Simulation summary

PBEsol gives LaZn4 [Cmcm] a near-Fermi-level density of states (DOS, window half-width ≈ 0.2 eV) of 0.605 states/eV per atom.
PBEsol predicts that TiMoAl2 [#44] (remark: doubtful: the average over energy may be far from the value at the Fermi level itself, and can even change the other way) has a near-Fermi-level density of states (DOS, window half-width ≈ 0.2 eV) of 0.716 states/eV per atom.
r²SCAN+SOC predicts that the (100) surface of BaRuZnP [P4/nmm] (7.9 Å film) has a near-Fermi-level density of states (DOS, window half-width ≈ 0.2 eV) of 0.539 states/eV per atom.
r2SCAN predicts that the (010) surface of La5YSb6 [C2/m] (6.8 Å film) (remark: doubtful) has a near-Fermi-level density of states (DOS, window half-width ≈ 0.2 eV) of 0.424 states/eV per atom.